DFT results

PET-MAD-S 1.6+D3(BJ) (machine-learned potential) run on HfSnF₈ [P2, #3] finished: volume = 11.9 Å³ per atom
GW (G0W0@PBE) run on FeB₂ [Pnma, #62], +2% biaxial strain in the (010) plane, other dimensions held finished: theoretical smallest direct gap = 0.668 eV